DFT results

Calculations on the reaction O-[C3H9Si]* + MoCl5 → O-MoCl4* + [C3H9Si]Cl at a full inhibitor layer of (dimethylamino)trimethylsilane (bound by SiMe3(NMe2) + H* → SiC3H9* + C2H7N; 3.1 per nm²), less one molecule per cell, on hydroxylated monoclinic HfO2(-111), with 2.3 terminal OH and 2.3 bridging OH per nm² (1.31 nm² cell, gas at 10 Pa) with transition-state theory on HSE06-D3(BJ)//r²SCAN+rVV10 (remark: not checked against measurements; other bonds change too; the reference layer relaxed to a lower form; with estimated vibrations) yield a lg(r_net / s⁻¹) per site, competing pathways excluded, T = 250 °C of 4.0, a lg(r_net / s⁻¹) per site, competing pathways excluded, T = 400 °C of 3.4 and a lg(r_net / s⁻¹) per site, competing pathways excluded, T = 550 °C of 2.5.
Calculations on the reaction Ru(tmm)(CO)3 → C7H5O3Ru* + H* (by C-H scission; Ru(tmm)(CO)3 = tricarbonyl(trimethylenemethane)ruthenium) at a full inhibitor layer of FC6H4NH2 (bound by FC6H4NH2 → C6H5NF* + ½ H2; 2.5 per nm²), less one molecule per cell, on Ru(0001) (clean surface) (simulation cell cross-section 1.57 nm²) with optB88-vdW//r²SCAN+rVV10 (remark: not checked against measurements) yield a reaction energy to the adsorbed products, relative to the separated reactants of -1.64 eV.
With transition-state theory on rev-vdW-DF2//r²SCAN+rVV10, we obtain for the reaction Ru(EtCp)(NC4H4) → C11H12NRu* + H* (by C-H scission, on the surface's metal atoms; Ru(EtCp)(NC4H4) = (ethylcyclopentadienyl)(pyrrolyl)ruthenium) on TiN(100) (clean surface) (1.16 nm² supercell, gas pressure 10 Pa) (remark: this method missed its lab check on sticking probabilities; a lower, reacted state exists; a structure isn't fully relaxed) a log10 of the first-order rate constant for reaction of the adsorbed species, in s⁻¹, at 250 °C of 3.8.
With r²SCAN+rVV10, we obtain for the reaction HfCl4 → HfCl3* + Cl* at a full inhibitor layer of phenylphosphonic acid (bound by PhPO3H2 → PC6H6O3* + ½ H2; 2.0 per nm²), less one molecule per cell, on W(110) (clean surface) (simulation cell cross-section 1.48 nm²) (remark: other bonds change too) a transition-state Hf–Cl distance (reacting atoms) of 3.20 Å, a transition-state Hf–W distance (reacting atoms) of 3.42 Å and a transition-state Cl–W distance (reacting atoms) of 2.51 Å.
With HSE06-D3(BJ)//r²SCAN+rVV10, we obtain for the reaction Ru(tmm)(CO)3 → Ru(tmm)(CO)2* + CO (Ru(tmm)(CO)3 = tricarbonyl(trimethylenemethane)ruthenium) at a full inhibitor layer of (dimethylamino)dimethyl(octyl)silane (bound by SiMe2(nOct)(NMe2) + H* → SiC10H23* + C2H7N; 2.8 per nm²), less one molecule per cell, on amorphous SiO₂ surface bearing 4.1 OH groups per nm² (simulation cell cross-section 1.45 nm²) (remark: not checked against measurements; an unconfirmed saddle; one patch of a glass that a learned potential made; the reference layer relaxed to a lower form; the slab has a lower form) a ΔE‡ relative to the separated reactants of 1.26 eV, a barrier height measured from the adsorbed state of 1.92 eV and a TS energy on the inhibited surface relative to that on the uninhibited surface, each at its best site of 0.31 eV.
With optB88-vdW//r²SCAN+rVV10, we obtain for the reaction [C4H7O2]* + HfCl4 → Cl* + [C4H7O2]HfCl3* at a full inhibitor layer of butanoic acid (bound by nPrCOOH → C4H7O2* + ½ H2; 6.1 per nm²) on bare Cu(111) (1.48 nm² cell) (remark: not checked against measurements) a reaction energy to the adsorbed products, relative to the separated reactants of 0.23 eV.